- tetragonal InB4P3As2 in I-4m2, No. 119: GFN1-xTB (tight binding) minimum optical phonon frequency ω_min at the Γ point (imaginary modes negative) 38.75 cm-1
- Mg2Cd2SeTe3 in Fmm2: PET-OMAD-S (machine-learned potential) (remark: without LO-TO splitting) ω_max(Γ) 268 cm-1
- BaAs3 in C2/m: WC DOS within ~0.2 eV of EF 0.121 states/eV per atom
- La2SeF2Cl2 in R-3m: DFT-LDA effective mass of electrons 0.87 m₀
- tetragonal TiS2 in P4_2/mnm, No. 136: GGA-PBEsol (remark: without LO-TO splitting) ω_max(Γ) 403 cm-1
- tetragonal Mn2InGe in I4mm, No. 107: PET-OMat-S (machine-learned potential) volume per atom 15 Å³ per atom
- InBN2 in P-4m2, +1.5% biaxial strain in the (110) plane: PET-MAD-S 1.6 (machine-learned potential) volume per atom 10 Å³ per atom
- AgSnI3 in P1: GGA-PBEsol (remark: doubtful) theoretical minimum direct band gap 1.456 eV
- TaMo5 in P-1: r²SCAN volume per atom 16 Å³ per atom
- rhombohedral Mg2Zn3Se5 in R3m, No. 160: MACE-MPA-0 (machine-learned potential) formation energy -0.9 eV/atom
- Y2Ru3Cu in R-3m: GGA-PBEsol volume per atom 17 Å³ per atom
- monoclinic HfTiVSi6 in Cm, No. 8: N12 theoretical band gap 0.0 eV
- rock-salt SrSe in Fm-3m: r²SCAN Hill-averaged shear modulus GH 29.89 GPa, aggregate Young's modulus Y (VRH) 73.37 GPa, elastic stiffness constant C11 103.7 GPa, elastic stiffness constant C12 15.38 GPa, elastic stiffness constant C44 22.91 GPa, maximum phonon frequency at Γ (simulation cell) 148.4 cm-1
- tetragonal VNb2Mo5 in I4/mmm, No. 139: r²SCAN theoretical band gap 0.0 eV
- rhombohedral NaReCl6 in R-3, No. 148: r²SCAN (remark: doubtful: two programs disagree under PBEsol) a 10.44 angstrom
- tetragonal Ta2VRh in P4/mmm, No. 123: HSE (remark: without LO-TO splitting) ω_max(Γ) 299 cm-1